Calculated properties

When Y3C2I (P-3m1) is calculated with PBE, the V/N is 21 Å3/atom.
When LaMnFeIr₂As₁₂ (No. 2) is calculated with PBE (remark: doubtful), the electron effective mass is 0.45 m_0.
We ran PBE on a neutral vacancy on the N sublattice in Ti₂CN (No. 123) (32-site supercell) and found that its mean radial shift ⟨Δr⟩ of the defect's first neighbours (negative if inward) is 0.104 Å and its max. displacement of host atoms is 0.111 Å.
When a 2D sheet of boron nitride (BN) (No. 42) (layer count 2) is calculated with LDA, the EA is 2.1 eV. When BN (cubic, F-43m) is measured, the electron affinity is -0.3 eV.
We ran AM05 on ordered W₀.₅Mo₀.₅(001) surface (No. 11) (film 15.6 angstroms in thickness) and found that its WF is 3.7 eV.
When ordered GaP₀.₅As₀.₅(112̄0) surface (No. 156) (film 5.9 angstroms in thickness) is calculated with HSE06@PBE, the IP is 5.8 eV.
When a Sb dopant on a Si site in LaRu₂Si₂ (No. 139) (site fraction 1/10) is calculated with PBEsol, the density of states within about 0.4 eV of the Fermi energy is 0.485 states/eV per atom.
When W4S5Te3 (Cm) is calculated with PBE+D3(BJ), the a-axis lattice constant is 26.51 Å, the b lattice parameter is 3.280 Å, the cell parameter along the c axis is 5.617 Å, the crystallographic density Dx is 8.814 g/cc, the average nearest-neighbor distance is 2.481 Å and the β (conventional cell) is 99.50 degrees.